Computed values

r²SCAN+rVV10 gives BeSe(110) (F-43m) grown on InSe(0001) (P6_3/mmc) a separation work of 0.22 J m⁻², a shortest interfacial contact distance of 3.66 Å and an interfacial dipole of -0.03 eV.

r²SCAN+rVV10 gives Fm-3m CaO(100) on R-3m MgAl2Se4(0001) a separation work of 0.33 J m⁻², a shortest interfacial contact distance of 3.24 Å and an interfacial dipole of 0.05 eV.

r²SCAN+rVV10 gives P-31c Ti6O(10-11) on F-43m SiC(110) (remark: this method failed a lab check: work of separation) a separation work of 4.29 J m⁻².

r²SCAN+rVV10 predicts that Pm-3m ScPt3(111) on R-3m Sb(0001) has a separation work of 1.80 J m⁻², a shortest interfacial contact distance of 2.53 Å and a contact potential V_c of 0.58 eV.

r²SCAN+rVV10 gives Si3N4(10-10) (P31c) grown on YFeO3(001) (Pnma) a separation work of 4.04 J m⁻², a shortest interfacial contact distance of 1.67 Å and an interfacial dipole of 3.10 eV.

r²SCAN+rVV10 predicts that Pd(001) on Na2O(111) (antifluorite structure) (remark: this method failed a lab check: a work of adhesion's change between two substrates) has an ideal work of separation (W_sep) of 0.76 J m⁻², a work of adhesion (lesser of the work of separation and twice the metal surface energy) of 0.76 J m⁻² and a contact angle (CA) of 129 deg.

r²SCAN+rVV10 predicts that Cmcm Fe3Al2Si4(010) on F-43m CdS(110) (remark: this method failed a lab check: work of separation) has a separation work of 1.61 J m⁻².

r²SCAN+rVV10 predicts that RbTmS2(0001) (R-3m) grown on AgInS2(101) (I-42d) has a separation work of 0.27 J m⁻², a shortest interfacial contact distance of 3.27 Å and an interfacial dipole of -2.99 eV.

r²SCAN+rVV10 gives La(111) on a spinel-type ZnGa2O4(001) substrate (remark: this method failed its lab check) an ideal work of separation (W_sep) of 2.03 J m⁻², a work of adhesion (lesser of the work of separation and twice the metal surface energy) of 1.70 J m⁻² and a contact angle (CA) of 0 deg.

r²SCAN+rVV10 predicts that As2SO6 in bilayer form has an interfacial work of separation of 0.331 J m⁻², a tangential interface stiffness (K_t) of 25.8 GPa/nm and a vertical distance between the layers' facing surface atoms of 1.300 Å.

r²SCAN+rVV10 gives Al(110) (Fm-3m) grown on AlGaAs2(100) (P-4m2) [zincblende (110)] (remark: this method failed a lab check: work of separation) a separation work of 1.16 J m⁻².

r²SCAN+rVV10 gives Ir3Si4(100) (Pnma) grown on LaOF(001) (P4/nmm) (remark: this method failed a lab check: work of separation) a separation work of 1.24 J m⁻².

r²SCAN+rVV10 gives TaS2(0001) (P6_3/mmc) grown on Bi2Te2S(0001) (R-3m) (remark: this method failed a lab check: work of separation) a separation work of 0.30 J m⁻².

r²SCAN+rVV10 predicts that TiN(001) on a ThH2-type Pt2Si(101) substrate has an ideal work of separation (W_sep) of 1.88 J m⁻², a work of adhesion (lesser of the work of separation and twice the metal surface energy) of 1.88 J m⁻², a contact angle (CA) of 87 deg and an equilibrium interfacial distance d_0 of 2.18 Å.

r²SCAN+rVV10 predicts that Sr3GeO(100) (Pnma) grown on CdS(110) (F-43m) has a separation work of 1.46 J m⁻², a shortest interfacial contact distance of 2.50 Å and an interfacial dipole of -2.71 eV.

r²SCAN+rVV10 predicts that NiAl(110) (Pm-3m) grown on HfO2(10-1) (P2_1/c) (remark: this method failed a lab check: work of separation) has a separation work of 1.50 J m⁻².

r²SCAN+rVV10 gives Cr3Si(100) (Pm-3n) grown on ZrSiO4(110) (I4_1/amd) (remark: this method failed a lab check: work of separation) a separation work of 1.48 J m⁻².

r²SCAN+rVV10 predicts that I-42d SiO2(110) on F-43m ZnS(110) has a separation work of 0.77 J m⁻², a shortest interfacial contact distance of 1.88 Å and an interfacial dipole of 0.04 eV.

r²SCAN+rVV10 gives Ni(111) on PtCoO2(01−12) (delafossite structure) an ideal work of separation (W_sep) of 2.77 J m⁻², a work of adhesion (lesser of the work of separation and twice the metal surface energy) of 2.77 J m⁻², a contact angle (CA) of 83 deg and an equilibrium interfacial distance d_0 of 1.76 Å.

r²SCAN+rVV10 gives CaO2(001) (I4/mmm) grown on TlF(100) (Pbcm) a separation work of 0.30 J m⁻², a shortest interfacial contact distance of 2.91 Å and an interfacial dipole of -0.16 eV.

r²SCAN+rVV10 gives Te2O5(001) (P2_1) grown on MgF2(101) (P4_2/mnm) a separation work of 0.97 J m⁻², a shortest interfacial contact distance of 2.00 Å and an interfacial dipole of -0.03 eV.

r²SCAN+rVV10 gives MoO2(101) (P4_2/mnm) grown on Hf2S(0001) (P6_3/mmc) a separation work of 4.62 J m⁻² and a shortest interfacial contact distance of 2.09 Å.

r²SCAN+rVV10 predicts that TiTe2(0001) (P-3m1) grown on Ni3Se2(01-12) (R32) has a separation work of 0.24 J m⁻², a shortest interfacial contact distance of 3.29 Å and a contact potential V_c of 0.12 eV.

r²SCAN+rVV10 gives Fm-3m Pt(100) on I4/mmm SrO2(001) (remark: this method failed a lab check: work of separation) a separation work of 1.15 J m⁻².